Calculated properties

SrCaS2 (space group P4/mmm, tetragonal)
functional: DFT-PBE
remark: doubtful: it includes the strain energy of another functional's geometry
alloy formation enthalpy from the Fm-3m parent compounds CaS and SrS: 29.14 meV atom⁻¹

AlNbO4 (space group C2/c, monoclinic)
functional: DFT-PBEsol
ρ: 5.420 g cm⁻³
mean NN distance: 1.854 Å
a-axis length: 6.269 Å
lattice parameter b: 10.06 Å
lattice constant c: 4.703 Å
β (conventional cell): 130.6 °